hexagonal MgSn5 in #189 / DFT (PBEsol) / density: 6.752 g/cm³ / mean distance to the nearest neighbour: 3.248 Å / lattice constant a: 5.686 Å / lattice constant c: 5.427 Å / mean distance from the Sn site to its 12 nearest neighbours: 3.299 Å